First-principles data

[Zn(C5H10NO2S)(H2O)3]⁺ in aqueous solution (octahedral, singlet, ligand bound by 1 amine N, 1 carboxyl O and 1 thioether S; ligand, in any protonation state: L-methioninate) was studied in B3LYP-D4/C-PCM with no outer waters, where its O–H distance for the bond involving the most positive hydrogen atom equals 0.971 Å, its zero-point energy correction equals 603.9 kJ mol⁻¹ and its Zn coordination number equals 6.
A substitutional B impurity at the Si site complexed with a N vacancy defect in β-Si3N4 (3-fold Si-coordinated N site, mean distance 1.73 Å, total magnetic moment 0 μB for q = +2 and 1 μB for q = +1) was studied in r2SCAN meta-GGA (remark: one charge is never the lowest (negative U); the carrier changes its orbital on the way; such barriers missed their lab check, and real ones can be far lower), where its non-radiative electron-capture barrier by Marcus theory, starting from charge state +2 equals 0.63 eV, its classical hole trapping barrier from configuration-coordinate potential energy curves, defect charge +1 before capture equals 0.17 eV and its Marcus barrier for hole capture in charge state +1 equals 0.16 eV.
Nb interstitial migration in tetragonal Ta4N5 in I4/m, No. 87 was studied in PBEsol on r²SCAN geometries (remark: not checked against measurements), where its Em along [001] equals 5.59 eV, its upper bound on the migration barrier for three-dimensional diffusion equals 5.59 eV and its formation energy of the highest transition state for Nb migration, referenced to bulk Nb equals 5.72 eV.
An O atom (neighbours Zn at 1.91 Å (which has 4 O), Zn at 1.96 Å (3 O), Zn at 2.03 Å (4 O), In at 2.16 Å (5 O); 2.51 Å from the defect) at an O vacancy (charge 0; the missing O was bonded to 1 In and 3 Zn; nearest metals Zn at 1.7 Å, Zn at 1.7 Å, Zn at 1.7 Å, In at 2.5 Å and In at 3.4 Å) in amorphous In-Zn oxide (In:Zn = 1:5) was studied in LAK with a full core hole on r²SCAN geometries (remark: such values missed their lab check; a learned potential made the glass), where its defect-induced shift of the same atom's O K-edge onset equals -0.41 eV and its shift in the center of gravity of the O K-edge absorption relative to the same atom without the defect equals -0.17 eV.
Within HSE06 on r²SCAN geometries, an In atom (bonded to 6 O at 2.13 to 2.27 Å) in non-crystalline In-Ga oxide of metal composition In:Ga = 3:1 (non-defective cell, melt-quench realization 8) (remark: such values missed their lab check, which had only other elements; a learned potential made the glass) is found to have a C_Q(¹¹⁵In) of -155 MHz.
Within r²SCAN+rVV10//rev-vdW-DF2, SiH2Cl2* on iPr-amd-precovered Si-terminated CoSi2(111) (1.3 iPr-amd per nm²) (1.49 nm² cell, iPr-amd: N,N'-diisopropylacetamidinate) (remark: the same calculation in rev-vdW-DF2 missed its lab check on clean surfaces) is found to have an adsorption energy E_ads (negative = bound) of -0.37 eV.
An F atom (bonded to Si of the surface; one of 2 alike) of reacted SF4 (split into F2S (on Si) and 2 × F (on Si)) on hydrogen-passivated Si(100)-2×1 surface with a single H on every dimer atom (adsorbed at a surface density of 0.85 × 10¹⁴ per cm²) was studied in PBEsol ΔSCF on r²SCAN+rVV10 geometries (remark: not checked against measurements; other products may be lower), where its core-level F 1s binding-energy shift relative to F bonded to S in gaseous SF4, a mean over 4 such atoms equals -3.70 eV.
the surface reaction HCOOH* → HCOO* + H* over Ir(111) in the presence of 3.1 adsorbed acac groups per nm² (1.61 nm² cell, acac: acetylacetonate) was studied in rev-vdW-DF2 (remark: this method missed its lab check on clean surfaces' barriers; the layer has a lower arrangement that the search missed; counts from the reactant's rearranged layer; the top may be too high, as its layer is in a higher form than the reactant's; the search may have missed a lower arrangement of the layer; any barrier to entering the layer is left out), where its transition-state energy referenced to the vapor-phase reactant equals 0.15 eV.
Within r²SCAN on r²SCAN+rVV10 geometries, intact adsorbed SiH2 on clean NiSi(010) (Pnma setting, b the shortest axis) (adsorbed at a surface density of 0.89 × 10¹⁴ per cm²) (remark: the thin slab distorts; the surface is metastable, as it has a lower form; at best metastable, as a reacted form is lower; a bond of the surface opens) is found to have a work function with the adsorbate present of 4.86 eV.
Within r²SCAN+rVV10, Nb_5 on unpassivated Ge(100) p(2×2) (buckled-dimer reconstruction) (lowest-lying isomer found, unreacted with the support) (remark: this method missed its lab check; may include a change of the surface itself; an atom lies within the surface; rests on an intact structure that is metastable against reacting with the surface) is found to have a cluster binding energy per atom vs. separated adatoms on the surface (positive = bound) of 0.14 eV and an energy cost of splitting off one atom as an isolated adatom of -0.53 eV.
Within r2SCAN meta-GGA, zinc blende GaN with Mg on 25% of the cation sites and W on 8.33% of the cation sites (stress-free, one quasi-random Ga32Mg12W4N48 cell) (remark: not checked against measurements) is found to have an energy relative to the wurtzite phase of -21.3 meV per formula unit.
A freestanding 1.13 nm thick membrane with (101) surface orientation, made of tetragonal Al3Ti in I4/mmm, No. 139 (tI8 D0₂₂ lattice, 13-layer slab cut 0.87 Å above the next Al layer, Al termination top and bottom) was studied in RPBE on rescaled r²SCAN geometries (remark: not checked against measurements), where its energy ΔE above the bulk crystal at T = 0 K with Al metal as the reservoir for atoms in excess of stoichiometry equals 0.251 eV atom⁻¹ and its excess energy per unit nominal surface area at 0 K with metallic aluminum as the reference for surplus atoms equals 1.42 J/m².
Within r²SCAN+rVV10, the reaction Si-H + HCl → Si-Cl + H2 of one molecule with one Si-H bond in silicon (amorphous, hydrogenated, 10 at.% H, cell formula H12Si108) (at one 1.5 Å bond picked as typical, with the attacked Si bonded to H at 1.50, Si at 2.38, Si at 2.39 and Si at 2.41 Å, and the leaving H to 1 Si, with the molecule beside it, before it reacts) (remark: a learned potential made the glass) is found to have a distance between the attacked Si and the leaving H of 1.53 Å, a distance between the attacked Si and the Cl of the molecule of 3.27 Å, a separation of the migrating hydrogen from the molecule-derived chlorine of 1.33 Å and a distance between the leaving H and the transferred H of 1.37 Å.
An O atom (bonded to 1 In and 3 Zn; 2.97 Å from the defect) at an O vacancy holding one H (charge +1; as H on metal; the missing O was bonded to 2 In and 2 Zn; nearest metals In at 1.8 Å, In at 2.1 Å, Zn at 2.4 Å, Zn at 2.7 Å and Zn at 2.9 Å) in amorphous In-Ga-Zn-O (In:Ga:Zn = 5:1:6) was studied in HSE06 on r²SCAN geometries (remark: such values missed their lab check; a learned potential made the glass; includes a lasting rearrangement of the glass; the sign means little, as η is near 1), where its ¹⁷O QCC (C_Q) equals -1.92 MHz.
Within r2SCAN meta-GGA, an H on metal at an O vacancy holding two H (charge +2) in amorphous In-Ga-Zn-O (In:Ga:Zn = 1:2:1) (remark: such values missed their lab check, which had only other elements; a learned potential made the glass; some sites include a lasting rearrangement of the glass) is found to have a ²H nuclear quadrupole coupling constant C_Q (mean absolute value, 8 sites) of 0.059 MHz, a lowest absolute value of C_Q(²H) across 8 sites of 0.034 MHz, a max. absolute ²H QCC (C_Q, 8 sites) of 0.079 MHz and a 1σ dispersion in the magnitude of C_Q (e²qQ/h) for ²H over 8 sites of 0.016 MHz.
C on O's site in rutile SnO2 in P42/mnm (charge -1, 1 unpaired electron, no free-carrier scattering, 1e20 defects/cm³, 300 K, relaxation-time approximation) was studied in PBEsol (partly with r²SCAN force constants) + T-matrix and Boltzmann transport (remark: the same calculation in r2SCAN missed its lab check on dopants that give free carriers; the defect's scattering is probably a little low; leaves out scattering by the defect's spin or reorientation), where its frequency at which the cumulative κL reaches 50% of its total equals 2.8 THz and its MFP at the 50% point of the phonon thermal conductivity accumulation function equals 64 nm.
Within HSE06 hybrid DFT, a substitutional B impurity at the Si site complexed with a substitutional Ti impurity at the Hf site in hafnon (HfSiO4) (charge 0, spin 1/2, about Cs symmetry, nucleus: O with 1 Ti at 2.03 Å, 1 B at 2.27 Å and 1 Hf at 2.31 Å, with the most spin) (remark: a lower, rearranged state exists) is found to have a l = 1 component of the spin population in the atom's PAW sphere of 0.736 electrons.
gaseous Y(NH2NH)Cl2 was studied in ωB97X-D3(BJ), where its electric dipole moment equals 5.39 D.
SiH3CH3* → CH3* + SiH3* on Si-terminated NbSi2(10-12) with 7.8 CH3O nm⁻² preadsorbed (in-plane cell area 1.53 nm²) was studied in r²SCAN+rVV10//rev-vdW-DF2 (remark: the same calculation in rev-vdW-DF2 missed its lab check on clean surfaces' barriers; the surface itself rearranges; the layer rearranges into a higher form than its reference, and a lower one may exist; only an estimate, as no saddle converged), where its reverse barrier height, Eb,rev, from products at infinite separation on the surface equals 1.61 eV and its transition-state energy referenced to the vapor-phase reactant equals 2.10 eV.
Within ωB97X-D3(BJ), the transition state for conversion of Ta(CH3)3Cl2 and CH3OH into Ta(CH3O)(CH3)2Cl2 and CH4 by homogeneous vapor-phase protonolysis (S = 0 pathway) is found to have a r(H–C) for the bond being formed of 1.49 Å and a Mayer bond order of the incipient H···C bond of 0.34.
Within r2SCAN meta-GGA, Si solute in cubic RuTi in Pm-3m, No. 221 (element-rich limits at μi = μi(pure element) or where a vacancy formation energy reaches zero, other compounds neglected) (remark: this method missed its lab check; this route is in doubt) is found to have an activation energy for Ru-vacancy-mediated diffusion at equilibrium under Ru-rich conditions, referenced to the most stable site of 9.64 eV, a Ru-rich equilibrium activation enthalpy of diffusion via V_Ti, with its most stable site as the zero of energy of 4.89 eV, a Ti-rich equilibrium activation enthalpy of diffusion via V_Ru, with its most stable site as the zero of energy of 5.01 eV and an activation energy for Ti-vacancy-mediated diffusion at equilibrium under Ti-rich conditions, referenced to the most stable site of 7.05 eV.
Within HSE06 on r²SCAN geometries, an O atom (bonded to 1 Ga and 2 Zn; 3.02 Å from the defect) at interstitial H (charge +1; as a hydroxyl; nearest metals Zn at 2.4 Å, Zn at 2.4 Å, Zn at 2.6 Å, Ga at 2.7 Å and Zn at 2.7 Å) in non-crystalline Ga-Zn oxide of metal composition Ga:Zn = 1:1 (remark: such values missed their lab check; a learned potential made the glass; includes a lasting rearrangement of the glass) is found to have a ¹⁷O QCC (C_Q) of 5.11 MHz.
Within ωB97M-V//ωB97X-D3(BJ), the gas-phase dissociative ionization e⁻ + MnCp(CO)2(PF3) → MnCp(CO)(PF3) + CO⁺ + 2 e⁻ (remark: not checked against measurements; the double hybrid and the other functionals disagree; a ground state's spin is unsure) is found to have a thermochemical threshold at 0 K of 16.12 eV.
Within HSE06 hybrid DFT, near-interface C_O with added H in a-SiO2/a-InGaZnO4 (model 2) (z = 3.4 Å into amorphous InGaZnO4, with z = 0 at interface 2) (remark: one site in one model; not checked against measurements) is found to have a hydrogen binding energy (positive when bound, relative to the free atom) for a charge-conserving reaction at q = -1 of 4.09 eV.